DFT results

## Hf4C3N (space group Pm-3m)
r2SCAN results
electrical resistivity of a square nanowire 8 nm wide at 300 K (r2SCAN): 26.8 micro-ohm cm

## intermetallic RbAg$_{3}$Au$_{2}$ (space group P6/mmm)
r2SCAN results
electrical resistivity of a square nanowire 8 nm wide at 300 K (r2SCAN): 14.2 micro-ohm cm

## zirconium(III) nitride (ZrN) (space group R-3m)
r2SCAN results
electrical resistivity of a square nanowire 8 nm wide at 300 K (r2SCAN): 23.5 micro-ohm cm

## fluorite-type Ga$_{2}$Pt (space group Fm-3m)
r2SCAN results
electrical resistivity of a square nanowire 8 nm wide at 300 K (r2SCAN): 21.1 micro-ohm cm

## lutetium tetraboride (LuB$_{4}$) (space group P4/mbm)
r2SCAN results
electrical resistivity of a square nanowire 8 nm wide at 300 K (r2SCAN): 32.9 micro-ohm cm

## zirconium oxide (Zr$_{2}$O) (space group P-31m)
r2SCAN results
electrical resistivity of a square nanowire 8 nm wide at 300 K (r2SCAN): 40.6 micro-ohm cm

## dysprosium gallium telluride (DyGaTe) (space group P-3m1)
r2SCAN results
electrical resistivity of a square nanowire 8 nm wide at 300 K (r2SCAN): 107.5 micro-ohm cm

## intermetallic Ni$_{9}$In$_{7}$Ga$_{2}$ (space group P6/mmm)
r2SCAN results
electrical resistivity of a square nanowire 8 nm wide at 300 K (r2SCAN): 7.5 micro-ohm cm

## NdCu2Ga2 (space group I4/mmm, #139)
r2SCAN results
electrical resistivity of a square nanowire 8 nm wide at 300 K (r2SCAN): 26.6 micro-ohm cm

## MoCoB (space group Pnma)
r2SCAN results
electrical resistivity of a square nanowire 8 nm wide at 300 K (r2SCAN): 55.9 micro-ohm cm

## Ta$_{4}$CaBaNa$_{2}$O$_{12}$ (space group Immm)
r2SCAN results
electrical resistivity of a square nanowire 8 nm wide at 300 K (r2SCAN): 33.9 micro-ohm cm

## Zr$_{2}$B$_{2}$N (space group R-3m)
r2SCAN results
electrical resistivity of a square nanowire 8 nm wide at 300 K (r2SCAN): 28.7 micro-ohm cm

## cubic perovskite BaNbO3 (space group Pm-3m)
r2SCAN results
electrical resistivity of a square nanowire 8 nm wide at 300 K (r2SCAN): 20.6 micro-ohm cm

## Zr2InN (space group P63/mmc)
r2SCAN results
electrical resistivity of a square nanowire 8 nm wide at 300 K (r2SCAN): 48.5 micro-ohm cm

## intermetallic HfNb$_{6}$Mo$_{5}$ (space group P3m1)
r2SCAN results
electrical resistivity of a square nanowire 8 nm wide at 300 K (r2SCAN): 25.1 micro-ohm cm

## intermetallic Cu$_{5}$Zn$_{4}$Al (space group R-3m)
r2SCAN results
electrical resistivity of a square nanowire 8 nm wide at 300 K (r2SCAN): 12.4 micro-ohm cm

## SmPd4Ag5 (space group P4/mmm, #123)
r2SCAN results
electrical resistivity of a square nanowire 8 nm wide at 300 K (r2SCAN): 18.8 micro-ohm cm

## magnesium nickel boride (MgNi$_{3}$B$_{2}$) (space group P6$_{2}$22)
r2SCAN results
electrical resistivity of a square nanowire 8 nm wide at 300 K (r2SCAN): 42.8 micro-ohm cm

## intermetallic CuBe$_{4}$ (space group I4/m)
r2SCAN results
electrical resistivity of a square nanowire 8 nm wide at 300 K (r2SCAN): 14.5 micro-ohm cm

## scandium titanium nitride (ScTi$_{2}$N$_{3}$) (space group Immm)
r2SCAN results
electrical resistivity of a square nanowire 8 nm wide at 300 K (r2SCAN): 25.2 micro-ohm cm

## intermetallic Ni$_{3}$InGa$_{2}$ (space group P6/mmm)
r2SCAN results
electrical resistivity of a square nanowire 8 nm wide at 300 K (r2SCAN): 7.7 micro-ohm cm

## intermetallic DyMg$_{2}$Rh$_{3}$ (space group I4/mmm)
r2SCAN results
electrical resistivity of a square nanowire 8 nm wide at 300 K (r2SCAN): 21.1 micro-ohm cm

## NaAu2Tl (space group Pmma)
r2SCAN results
electrical resistivity of a square nanowire 8 nm wide at 300 K (r2SCAN): 25.5 micro-ohm cm

## monoclinic V$_{6}$C$_{5}$ (space group C2/m)
r2SCAN results
electrical resistivity of a square nanowire 8 nm wide at 300 K (r2SCAN): 38.6 micro-ohm cm